First-principles data

MgLa5 [P-62m]; r2SCAN; volume 34.8 Å³ per atom